crystal	symmetry	theory	result	measured
AgO (silver(II) oxide)	Fm-3m	PBEsol, harmonic	softest optical mode frequency at q = 0 in GGA-PBEsol (negative if unstable) 364 cm^-1; PBEsol wavenumber of the highest mode at q = 0 with no LO-TO correction 364 cm^-1; minimum phonon wavenumber over wave vectors that double the unit cell (DFT-PBEsol, negative when imaginary) -272 cm^-1; largest imaginary phonon frequency from PBEsol (shown as negative, 0 if none) -272 cm^-1; maximum lattice vibrational frequency at the PBEsol level 382 cm^-1	-
rhombohedral barium titanate	-	r2SCAN meta-GGA	enthalpy of formation -3.41 eV atom⁻¹	BaTiO3 (P4mm): formation enthalpy = -1659.8 kJ/mol (298 K)